Simulation summary

According to PBEsol on HSE06 geometries, Ag on Zn's site next to Li on Zn's site in wurtzite ZnO in P63mc (charge 0, spin 1, about Cs symmetry, nucleus: Zn with 4 O at 1.92 to 2.01 Å, 3.34 Å from the atom with the most spin, mean of 2 alike) (remark: the isotropic part lacks core polarization) has an a_iso(⁶⁷Zn) of -3.65 MHz and a ⁶⁷Zn dipolar hyperfine coupling T (A∥ = a_iso + 2T) of -0.67 MHz.